{"formula": "Mo", "sg": "Im-3m", "case": "free-standing 1.12 nm thick (110) film, 5 atomic layers, with 7.1 F atoms/nm² adsorbed in an ordered layer on the top face, 300 K, current along [001]", "xc": "RPBE on rescaled r2SCAN geometries", "remark": "not checked against measurements", "ballistic conductance per width G/W at -0.2 eV relative to the Fermi level [G₀/nm]": 15.4, "ballistic conductance per width G/W at -0.1 eV relative to the Fermi level [G₀/nm]": 15.3, "ballistic conductance per width G/W at +0.1 eV relative to the Fermi level [G₀/nm]": 15.2, "ballistic conductance per width G/W at +0.2 eV relative to the Fermi level [G₀/nm]": 15.5}
{"formula": "bilayer of H-WSTe (Te-W-S from the bottom) on WSe2 sliding from AbA BcB to AbA CaC stacking", "case": "stacking written from the bottom layer up, anion sites capitalized, lattice mismatch fully accommodated by strain", "xc": "LDA", "remark": "not checked against measurements; the LDA lacks long-range dispersion", "interlayer binding energy E_b (AbA CaC stacking) [meV/Å²]": 13.16}
{"formula": "breaking of the Si-O bond in a cluster model of SiO2, SiF3-OSiH3, on reaction with HF2⁻ in the aqueous phase", "case": "with 3 extra explicit water molecules and 1 M etchant, via an associative route other than the lowest route identified", "xc": "r2SCAN-D4/SMD//B3LYP-D4", "remark": "this method missed its lab check; rough, as a constrained structure stands in for a saddle", "Gibbs free energy barrier at 25 °C (largest rise from the reactants or any preceding minimum) [kJ/mol]": 28.7}
{"formula": "beta-gallium(III) oxide", "case": "germanium–hydrogen complex (Ge_Ga–H_i), ground-state configuration in each charge state", "xc": "HSE06", "remark": "the pair may not be bound; not checked against measurements", "lowest eigenvalue of the elastic dipole tensor in charge state +2, with the Fermi level at the VBM (positive for lattice expansion) [eV]": -1.4, "intermediate principal value of the elastic dipole tensor (positive = expansive) for charge state +2, Fermi level at the VBM [eV]": 2.9, "largest principal value of the elastic dipole tensor in charge state +2 with the Fermi level at the VBM (positive for lattice expansion) [eV]": 5.0}